Compound; Space group; Case; Theory; Result
CSi5; R32, #155; -0.5% biaxial strain in the (0001) plane; Tersoff (force field); "strain energy 0.742 meV per atom; mean in-plane stress σ_∥ (positive = tensile) -1.512 GPa"
Fe4C3O; R-3m, #166; -; DFT-r2SCAN; E_form 0.2 eV per atom
In4AlN4Sb; R3m; -2% biaxial strain in the (0001) plane; DFT-PBEsol; cell volume per atom 17 Å^3/atom
K2Ag2TiSe4; C222, #21; -; rSCAN; "photon energy at which the absorption coefficient reaches 10 μm⁻¹ 2.318 eV; optical reflectance for 589 nm light 25.19 %; refractive index at 589 nm 3.002; optical extinction coefficient at a wavelength of 589 nm 0.189; refractive index at 193 nm 2.016; optical extinction coefficient at a wavelength of 193 nm 1.083"
Rb3CoH6; Fm-3m; -1.2% biaxial strain in the (111) plane; DFT-HSE06; "a-axis lattice constant 8.505 angstrom; crystal density 3.471 g/cm3; average nearest-neighbor distance ⟨d_NN⟩ 1.970 angstrom; shortest H–neighbor distance in the first coordination shell 1.563 angstrom; maximum first-shell bond length around hydrogen 1.563 angstrom; out-of-plane strain normal to (111) 1.095 %"
Cd2SnSe3; P-3m1, #164; -; WC; theoretical band-gap energy 0.0 eV
LiInC; P63/mmc; -; DFT (LDA); hole eff. mass (directional harmonic avg.) 0.119 m_0
Sc3As2Te; P63/mmc, #194; -; SCAN+rVV10; near-Fermi-level density of states (DOS, window half-width ≈ 0.4 eV) 0.303 states/eV per atom